Simulation summary

compound	case	theory	remark	result
chlorine as an impurity at the asymmetrical 52.2° (3 -4 0)//(2 -11 10) boundary (Σ = 75) in NiAl with the CsCl structure	lowest arrangement found, 3.25 solute atoms per nm²	r2SCAN meta-GGA	not checked against measurements; the solute changed the boundary's structure; counted from an added atom in the bulk, though it's lower there on a host's site; a lower structure may exist	segregation energy from an interstitial site in bulk NiAl (negative if bound) (mean per solute atom) -5.86 eV
interstitial O at the metastable form of the coincidence interface of NiAl(110) with N-terminated wurtzite AlN(000-1)	one solute atom per 0.93 nm², matched at 8:11 surface cells, rotated by 12.4°, AlN strained by 3.7% and -2.7%	DFT (PBEsol)	not checked against measurements; an idealized interface, with no sites tried inside the AlN; the clean interface may be only metastable; it's nearly two separate defects in one place	segregation energy from an interstitial site in bulk NiAl (negative if bound) (most stable site) -2.69 eV